Computed values

CrRhPt in I4mm by DFT (r2SCAN) => electric field gradient (EFG) V<sub>zz</sub> at chromium nuclei -0.88 ×10²¹ V/m², (V<sub>xx</sub> − V<sub>yy</sub>)/V<sub>zz</sub> at the Cr site 0.32, Cr quadrupolar coupling constant C<sub>Q</sub> (absolute value) 3.19 MHz, highest Cr NQR frequency 1.62 MHz, electric field gradient (EFG) V<sub>zz</sub> at rhodium nuclei 2.15 ×10²¹ V/m², (V<sub>xx</sub> − V<sub>yy</sub>)/V<sub>zz</sub> at the Rh site 0.22
La<sub>6</sub>MnSb<sub>2</sub> in P-62m by r2SCAN+rVV10 => electric field gradient (EFG) V<sub>zz</sub> at manganese nuclei 0.56 ×10²¹ V/m², (V<sub>xx</sub> − V<sub>yy</sub>)/V<sub>zz</sub> at the Mn site 0.00, Mn quadrupolar coupling constant C<sub>Q</sub> (absolute value) 4.50 MHz, highest Mn NQR frequency 1.35 MHz, electric field gradient (EFG) V<sub>zz</sub> at antimony nuclei 1.67 ×10²¹ V/m², (V<sub>xx</sub> − V<sub>yy</sub>)/V<sub>zz</sub> at the Sb site 0.00
Na<sub>3</sub>Pu<sub>3</sub>SnSe<sub>8</sub> in R-3m by r2SCAN+rVV10 => electric field gradient (EFG) V<sub>zz</sub> at sodium nuclei -0.11 ×10²¹ V/m², (V<sub>xx</sub> − V<sub>yy</sub>)/V<sub>zz</sub> at the Na site 0.40, Na quadrupolar coupling constant C<sub>Q</sub> (absolute value) 0.284 MHz, highest Na NQR frequency 0.146 MHz, electric field gradient (EFG) V<sub>zz</sub> at tin nuclei -2.08 ×10²¹ V/m², (V<sub>xx</sub> − V<sub>yy</sub>)/V<sub>zz</sub> at the Sn site 0.00
Li(XeF2)3(AsF6) in P21 by r2SCAN+rVV10 => electric field gradient (EFG) V<sub>zz</sub> at lithium nuclei -0.034 ×10²¹ V/m², (V<sub>xx</sub> − V<sub>yy</sub>)/V<sub>zz</sub> at the Li site 0.91, Li quadrupolar coupling constant C<sub>Q</sub> (absolute value) 0.033 MHz, highest Li NQR frequency 0.019 MHz, electric field gradient (EFG) V<sub>zz</sub> at arsenic nuclei 3.02 ×10²¹ V/m², (V<sub>xx</sub> − V<sub>yy</sub>)/V<sub>zz</sub> at the As site 0.08
AgIn<sub>5</sub>Se<sub>8</sub> in P-42m by r2SCAN+rVV10 => electric field gradient (EFG) V<sub>zz</sub> at silver nuclei -0.60 ×10²¹ V/m², (V<sub>xx</sub> − V<sub>yy</sub>)/V<sub>zz</sub> at the Ag site 0.00
BaAlCl<sub>5</sub> in C2/c by r2SCAN+rVV10 => electric field gradient (EFG) V<sub>zz</sub> at barium nuclei -17.0 ×10²¹ V/m², (V<sub>xx</sub> − V<sub>yy</sub>)/V<sub>zz</sub> at the Ba site 0.32, Ba quadrupolar coupling constant C<sub>Q</sub> (absolute value) 97.2 MHz, highest Ba NQR frequency 49.4 MHz, electric field gradient (EFG) V<sub>zz</sub> at aluminum nuclei -0.24 ×10²¹ V/m², (V<sub>xx</sub> − V<sub>yy</sub>)/V<sub>zz</sub> at the Al site 0.38
Zr<sub>2</sub>TiRh<sub>5</sub> in Pbam by DFT (r2SCAN) => electric field gradient (EFG) V<sub>zz</sub> at zirconium nuclei -0.88 ×10²¹ V/m², (V<sub>xx</sub> − V<sub>yy</sub>)/V<sub>zz</sub> at the Zr site 0.22, Zr quadrupolar coupling constant C<sub>Q</sub> (absolute value) 3.73 MHz, highest Zr NQR frequency 1.11 MHz, electric field gradient (EFG) V<sub>zz</sub> at titanium nuclei 2.69 ×10²¹ V/m², (V<sub>xx</sub> − V<sub>yy</sub>)/V<sub>zz</sub> at the Ti site 0.60
Rb<sub>3</sub>Y<sub>2</sub>BiSe<sub>6</sub> in C2/m by r2SCAN+rVV10 => electric field gradient (EFG) V<sub>zz</sub> at yttrium nuclei 1.46 ×10²¹ V/m², (V<sub>xx</sub> − V<sub>yy</sub>)/V<sub>zz</sub> at the Y site 0.02, electric field gradient (EFG) V<sub>zz</sub> at bismuth nuclei -6.60 ×10²¹ V/m², (V<sub>xx</sub> − V<sub>yy</sub>)/V<sub>zz</sub> at the Bi site 0.02, Bi quadrupolar coupling constant C<sub>Q</sub> (absolute value) 67.3 MHz, highest Bi NQR frequency 11.2 MHz
(H3O)In(HPO3)2 in P63mc by r2SCAN+rVV10 => electric field gradient (EFG) V<sub>zz</sub> at indium nuclei 3.46 ×10²¹ V/m², (V<sub>xx</sub> − V<sub>yy</sub>)/V<sub>zz</sub> at the In site 0.00, In quadrupolar coupling constant C<sub>Q</sub> (absolute value) 64.6 MHz, highest In NQR frequency 10.8 MHz
MoCrIr<sub>6</sub> in P4/mmm by DFT (r2SCAN) => electric field gradient (EFG) V<sub>zz</sub> at molybdenum nuclei -0.89 ×10²¹ V/m², (V<sub>xx</sub> − V<sub>yy</sub>)/V<sub>zz</sub> at the Mo site 0.00, Mo quadrupolar coupling constant C<sub>Q</sub> (absolute value) 0.474 MHz, highest Mo NQR frequency 0.142 MHz, electric field gradient (EFG) V<sub>zz</sub> at chromium nuclei -0.27 ×10²¹ V/m², (V<sub>xx</sub> − V<sub>yy</sub>)/V<sub>zz</sub> at the Cr site 0.00
Rh2NiSb in Pmmn by DFT (r2SCAN) => electric field gradient (EFG) V<sub>zz</sub> at antimony nuclei 3.14 ×10²¹ V/m², (V<sub>xx</sub> − V<sub>yy</sub>)/V<sub>zz</sub> at the Sb site 0.39, Sb quadrupolar coupling constant C<sub>Q</sub> (absolute value) 41.2 MHz, highest Sb NQR frequency 12.0 MHz
La4RuSn2 in C2/m by DFT (r2SCAN) => electric field gradient (EFG) V<sub>zz</sub> at ruthenium nuclei 12.6 ×10²¹ V/m², (V<sub>xx</sub> − V<sub>yy</sub>)/V<sub>zz</sub> at the Ru site 0.84, Ru quadrupolar coupling constant C<sub>Q</sub> (absolute value) 140 MHz, highest Ru NQR frequency 38.0 MHz, electric field gradient (EFG) V<sub>zz</sub> at tin nuclei 20.6 ×10²¹ V/m², (V<sub>xx</sub> − V<sub>yy</sub>)/V<sub>zz</sub> at the Sn site 0.06
BiCr(SeO<sub>3</sub>)<sub>3</sub> in P2<sub>1</sub>2<sub>1</sub>2<sub>1</sub> by r2SCAN+U => electric field gradient (EFG) V<sub>zz</sub> at bismuth nuclei -28.4 ×10²¹ V/m², (V<sub>xx</sub> − V<sub>yy</sub>)/V<sub>zz</sub> at the Bi site 0.41, Bi quadrupolar coupling constant C<sub>Q</sub> (absolute value) 290 MHz, highest Bi NQR frequency 47.7 MHz, electric field gradient (EFG) V<sub>zz</sub> at chromium nuclei -2.06 ×10²¹ V/m², (V<sub>xx</sub> − V<sub>yy</sub>)/V<sub>zz</sub> at the Cr site 0.39
TlMo<sub>6</sub>Se<sub>8</sub> in R-3 by DFT (r2SCAN) => electric field gradient (EFG) V<sub>zz</sub> at thallium nuclei -14.4 ×10²¹ V/m², (V<sub>xx</sub> − V<sub>yy</sub>)/V<sub>zz</sub> at the Tl site 0.00, electric field gradient (EFG) V<sub>zz</sub> at molybdenum nuclei -2.38 ×10²¹ V/m², (V<sub>xx</sub> − V<sub>yy</sub>)/V<sub>zz</sub> at the Mo site 0.57, Mo quadrupolar coupling constant C<sub>Q</sub> (absolute value) 1.27 MHz, highest Mo NQR frequency 0.360 MHz
C14H12InN5O8 in Aea2 by r2SCAN+rVV10 => electric field gradient (EFG) V<sub>zz</sub> at indium nuclei -7.00 ×10²¹ V/m², (V<sub>xx</sub> − V<sub>yy</sub>)/V<sub>zz</sub> at the In site 0.10, In quadrupolar coupling constant C<sub>Q</sub> (absolute value) 131 MHz, highest In NQR frequency 21.7 MHz
Hf<sub>2</sub>CuGa<sub>3</sub> in R-3m by DFT (r2SCAN) => electric field gradient (EFG) V<sub>zz</sub> at hafnium nuclei -4.24 ×10²¹ V/m², (V<sub>xx</sub> − V<sub>yy</sub>)/V<sub>zz</sub> at the Hf site 0.00, Hf quadrupolar coupling constant C<sub>Q</sub> (absolute value) 346 MHz, highest Hf NQR frequency 74.0 MHz, electric field gradient (EFG) V<sub>zz</sub> at copper nuclei 2.06 ×10²¹ V/m², (V<sub>xx</sub> − V<sub>yy</sub>)/V<sub>zz</sub> at the Cu site 0.00
Ni<sub>5</sub>SiP in P4/mmm by DFT (r2SCAN) => electric field gradient (EFG) V<sub>zz</sub> at silicon nuclei -0.58 ×10²¹ V/m², (V<sub>xx</sub> − V<sub>yy</sub>)/V<sub>zz</sub> at the Si site 0.00, electric field gradient (EFG) V<sub>zz</sub> at phosphorus nuclei 1.99 ×10²¹ V/m², (V<sub>xx</sub> − V<sub>yy</sub>)/V<sub>zz</sub> at the P site 0.00
Cr<sub>2</sub>Te<sub>3</sub> in P-31c by DFT (r2SCAN) => electric field gradient (EFG) V<sub>zz</sub> at tellurium nuclei 9.28 ×10²¹ V/m², (V<sub>xx</sub> − V<sub>yy</sub>)/V<sub>zz</sub> at the Te site 0.17
Rb3AcU2Te6 in C2/m by r2SCAN+rVV10 => electric field gradient (EFG) V<sub>zz</sub> at actinium nuclei 6.36 ×10²¹ V/m², (V<sub>xx</sub> − V<sub>yy</sub>)/V<sub>zz</sub> at the Ac site 0.04
AgBiPdF6 in P42nm by DFT (r2SCAN) => electric field gradient (EFG) V<sub>zz</sub> at silver nuclei 4.25 ×10²¹ V/m², (V<sub>xx</sub> − V<sub>yy</sub>)/V<sub>zz</sub> at the Ag site 0.79, electric field gradient (EFG) V<sub>zz</sub> at bismuth nuclei 8.65 ×10²¹ V/m², (V<sub>xx</sub> − V<sub>yy</sub>)/V<sub>zz</sub> at the Bi site 0.97, Bi quadrupolar coupling constant C<sub>Q</sub> (absolute value) 88.2 MHz, highest Bi NQR frequency 13.5 MHz
ScCu3Zn9 in C2/m by DFT (r2SCAN) => electric field gradient (EFG) V<sub>zz</sub> at scandium nuclei 0.73 ×10²¹ V/m², (V<sub>xx</sub> − V<sub>yy</sub>)/V<sub>zz</sub> at the Sc site 0.55, Sc quadrupolar coupling constant C<sub>Q</sub> (absolute value) 3.88 MHz, highest Sc NQR frequency 0.807 MHz
CsNiAsF6 in C2 by r2SCAN+U => electric field gradient (EFG) V<sub>zz</sub> at cesium nuclei -8.41 ×10²¹ V/m², (V<sub>xx</sub> − V<sub>yy</sub>)/V<sub>zz</sub> at the Cs site 0.11, Cs quadrupolar coupling constant C<sub>Q</sub> (absolute value) 0.698 MHz, highest Cs NQR frequency 0.149 MHz, electric field gradient (EFG) V<sub>zz</sub> at nickel nuclei -8.45 ×10²¹ V/m², (V<sub>xx</sub> − V<sub>yy</sub>)/V<sub>zz</sub> at the Ni site 0.08
LiMn<sub>2</sub>(P<sub>2</sub>O<sub>7</sub>)<sub>2</sub> in P1 by r2SCAN+U => electric field gradient (EFG) V<sub>zz</sub> at lithium nuclei -0.22 ×10²¹ V/m², (V<sub>xx</sub> − V<sub>yy</sub>)/V<sub>zz</sub> at the Li site 0.93, Li quadrupolar coupling constant C<sub>Q</sub> (absolute value) 0.212 MHz, highest Li NQR frequency 0.120 MHz
SbBrO<sub>2</sub>F<sub>6</sub> in P2/c by r2SCAN+rVV10 => electric field gradient (EFG) V<sub>zz</sub> at antimony nuclei 1.28 ×10²¹ V/m², (V<sub>xx</sub> − V<sub>yy</sub>)/V<sub>zz</sub> at the Sb site 0.64, Sb quadrupolar coupling constant C<sub>Q</sub> (absolute value) 16.8 MHz, highest Sb NQR frequency 4.72 MHz, electric field gradient (EFG) V<sub>zz</sub> at bromine nuclei -30.6 ×10²¹ V/m², (V<sub>xx</sub> − V<sub>yy</sub>)/V<sub>zz</sub> at the Br site 0.42
NiPtCl<sub>6</sub> in P-31c by r2SCAN+U+rVV10 => electric field gradient (EFG) V<sub>zz</sub> at nickel nuclei 0.49 ×10²¹ V/m², (V<sub>xx</sub> − V<sub>yy</sub>)/V<sub>zz</sub> at the Ni site 0.00, Ni quadrupolar coupling constant C<sub>Q</sub> (absolute value) 1.93 MHz, highest Ni NQR frequency 0.967 MHz, electric field gradient (EFG) V<sub>zz</sub> at chlorine nuclei 24.5 ×10²¹ V/m², (V<sub>xx</sub> − V<sub>yy</sub>)/V<sub>zz</sub> at the Cl site 0.61
Y4Ir7Sn6 in Im-3m by DFT (r2SCAN) => electric field gradient (EFG) V<sub>zz</sub> at yttrium nuclei 14.4 ×10²¹ V/m², (V<sub>xx</sub> − V<sub>yy</sub>)/V<sub>zz</sub> at the Y site 0.00, electric field gradient (EFG) V<sub>zz</sub> at tin nuclei 0.78 ×10²¹ V/m², (V<sub>xx</sub> − V<sub>yy</sub>)/V<sub>zz</sub> at the Sn site 0.00
SrCe(AsO<sub>4</sub>)<sub>2</sub> in I-4 by DFT (r2SCAN) => electric field gradient (EFG) V<sub>zz</sub> at strontium nuclei -1.50 ×10²¹ V/m², (V<sub>xx</sub> − V<sub>yy</sub>)/V<sub>zz</sub> at the Sr site 0.00, Sr quadrupolar coupling constant C<sub>Q</sub> (absolute value) 11.1 MHz, highest Sr NQR frequency 1.85 MHz, electric field gradient (EFG) V<sub>zz</sub> at cerium nuclei -2.74 ×10²¹ V/m², (V<sub>xx</sub> − V<sub>yy</sub>)/V<sub>zz</sub> at the Ce site 0.00
MgGaAlO<sub>4</sub> in Imma by DFT (r2SCAN) => electric field gradient (EFG) V<sub>zz</sub> at magnesium nuclei 0.85 ×10²¹ V/m², (V<sub>xx</sub> − V<sub>yy</sub>)/V<sub>zz</sub> at the Mg site 0.32, Mg quadrupolar coupling constant C<sub>Q</sub> (absolute value) 4.09 MHz, highest Mg NQR frequency 1.20 MHz, electric field gradient (EFG) V<sub>zz</sub> at gallium nuclei 1.88 ×10²¹ V/m², (V<sub>xx</sub> − V<sub>yy</sub>)/V<sub>zz</sub> at the Ga site 0.43
KNiPaTe3 in P21/m by r2SCAN+rVV10 => electric field gradient (EFG) V<sub>zz</sub> at potassium nuclei -0.60 ×10²¹ V/m², (V<sub>xx</sub> − V<sub>yy</sub>)/V<sub>zz</sub> at the K site 0.73, K quadrupolar coupling constant C<sub>Q</sub> (absolute value) 0.868 MHz, highest K NQR frequency 0.471 MHz, electric field gradient (EFG) V<sub>zz</sub> at nickel nuclei 4.48 ×10²¹ V/m², (V<sub>xx</sub> − V<sub>yy</sub>)/V<sub>zz</sub> at the Ni site 0.62
RbU(BO<sub>3</sub>)<sub>2</sub> in R-3 by r2SCAN+U => electric field gradient (EFG) V<sub>zz</sub> at rubidium nuclei 0.57 ×10²¹ V/m², (V<sub>xx</sub> − V<sub>yy</sub>)/V<sub>zz</sub> at the Rb site 0.00, Rb quadrupolar coupling constant C<sub>Q</sub> (absolute value) 1.85 MHz, highest Rb NQR frequency 0.923 MHz, electric field gradient (EFG) V<sub>zz</sub> at boron nuclei 2.63 ×10²¹ V/m², (V<sub>xx</sub> − V<sub>yy</sub>)/V<sub>zz</sub> at the B site 0.00
RbAcSiTe4 in P21/m by r2SCAN+rVV10 => electric field gradient (EFG) V<sub>zz</sub> at rubidium nuclei 1.99 ×10²¹ V/m², (V<sub>xx</sub> − V<sub>yy</sub>)/V<sub>zz</sub> at the Rb site 0.64, Rb quadrupolar coupling constant C<sub>Q</sub> (absolute value) 6.42 MHz, highest Rb NQR frequency 3.42 MHz, electric field gradient (EFG) V<sub>zz</sub> at actinium nuclei -16.7 ×10²¹ V/m², (V<sub>xx</sub> − V<sub>yy</sub>)/V<sub>zz</sub> at the Ac site 0.67
Y<sub>3</sub>RhGe<sub>3</sub> in C2/m by DFT (r2SCAN) => electric field gradient (EFG) V<sub>zz</sub> at rhodium nuclei 5.01 ×10²¹ V/m², (V<sub>xx</sub> − V<sub>yy</sub>)/V<sub>zz</sub> at the Rh site 0.50